Computed values

| Formula | Space group | Case | Method | Remark | Result |
|---|---|---|---|---|---|
| atomic H adsorbed on 4H-SiC(0001), with one OH on each top Si atom | - | θ = 1.02 nm⁻² | r²SCAN+rVV10 | an idealized termination | sum of the net atomic Bader charges over the adsorbate 0.01 e; vacuum energy level shift on adsorption 0.03 eV; size of the Hirshfeld-partitioned spin moment on the adsorbed species 0.91 μB |
| amorphous InGaZnO4 of low density (4.75 g/cm³) | - | O atom (bonded to 1 In, 1 Ga and 1 Zn; 3.94 Å from the defect) at an O vacancy holding two H (charge +2; as one H on metal and a hydroxyl; the missing O was bonded to 2 In, 1 Ga and 1 Zn; nearest metals Zn at 2.0 Å, Ga at 2.1 Å, In at 2.6 Å, In at 2.7 Å and Ga at 3.3 Å) | HSE06 on r²SCAN geometries | such values missed their lab check; a learned potential made the glass | ¹⁷O quadrupole coupling constant (C_Q) 5.86 MHz |
| elementary step CCHCHC* + * → CHCHC* + C* on Ir(211) | - | - | r²SCAN+rVV10//rev-vdW-DF2 | not checked against measurements | reaction energy with each species adsorbed separately -0.51 eV |
| a-SiO2 (4.1 Si-CH3/nm²) | - | surface C atom (bonded to 3 H, and to C of the adsorbate; 0.7 Å above the adsorbate-free surface's top heavy atom) beside reacted acetylacetone (enol) (turned into C6H11O2 (with CH3 from the slab, on Si)), θ = 0.69 nm⁻² | HSE06 ΔSCF on r²SCAN+rVV10 geometries | its lab check passed, but had no case like this; one small patch, and a learned potential made the glass; other products may be lower | carbon 1s ionisation energy referred to the adsorbate-free surface's vacuum level after calibration against a single measured line 289.67 eV |
| bare Si(100), with buckled dimers (p(2×2)) | - | C atom (in C5H7O; bonded to 2 C, and to Si of the surface) of reacted acetylacetone (enol) (split into C5H7O (on Si) and OH (on Si)), coverage 0.85 per nm² | r²SCAN ΔSCF on r²SCAN+rVV10 geometries | not checked against measurements; other products may be lower | initial-state part of the C 1s shift (relative to C bonded to O and 2 C in gaseous Hacac, 1.31, 1.38 and 1.49 Å from its heavy neighbours) -0.07 eV |
| the gas-phase dissociative electron attachment e⁻ + NH2I → NHI + H⁻ | - | - | CCSD(T)//ωB97X-D3(BJ) | not checked against measurements | 0 K thermochemical limit for the reaction 3.29 eV |
| alpha-As2Te3 | C2/m | Cr on As's site, on the 4i site with 6 Te neighbours at a mean 2.87 Å | DFT-HSE06 | this method missed its lab check | only thermodynamically stable charge state 0.00 e |
| gas-phase reaction GeH2F2 → GeH2F + F | - | - | ωB97M-V//PBE0-D3(BJ) | - | bond dissociation enthalpy at 298 K 534.5 kJ/mol; ΔG_r at 298 K and 1 bar 491 kJ/mol; ΔG_r at 500 K and 1 bar 462 kJ/mol; ΔG_r at 700 K and 1 bar 432 kJ/mol |
| an extra Cu atom in amorphous TeO2 | - | Fermi level at mid-gap | PBEsol on r²SCAN geometries | not checked against measurements; a learned potential made the glass | preferred charge state 1 e |
| bare Ru(0001) | - | reaction HfCl4 → HfCl3* + Cl* at a full inhibitor layer of methanethiol (bound by MeSH → CH3S* + ½ H2; 6.3 per nm²), 1.57 nm² cell, gas at 10 Pa | transition-state theory on optB88-vdW//r²SCAN+rVV10 | not checked against measurements; an unconfirmed saddle; with estimated vibrations | Arrhenius parameter E_a for the rate constant from the adsorbed state at 250 °C 0.64 eV; log10(k/s⁻¹) from the adsorbed state at 250 °C 7.0; log10 k_r (reverse reaction, k_r in s⁻¹) at 250 °C 9.9; log10(r_fwd / s⁻¹) per site at 250 °C, reverse reaction neglected 1.4 |
| Pca2_1 ZrO2 (111) slab in vacuum (5 cation layers) | - | substitutions of 2 N for 3 O on both sides, 1 per 46 Å² cell on each, polar c-axis | one-shot HSE06 on r²SCAN+rVV10 orbitals and geometries | not checked against measurements; it may have no barrier to the lower form; only metastable | change in ionization potential relative to the bare film (from the bulk VBM, averaged over both surfaces) -0.33 eV |
| the reaction SiICH3* → SiCH3* + I* on Si-terminated NbSi2(10-12) | - | - | harmonic transition-state theory on RPBE//rev-vdW-DF2 | - | log10(k_1/s⁻¹), forward step, T = 200 °C 12.6; log10(k_1/s⁻¹), forward step, T = 300 °C 12.6; log10(k_1/s⁻¹), forward step, T = 400 °C 12.6; log10 of the reverse rate constant in s⁻¹ at 300 °C, per site at unit coverages 4.2 |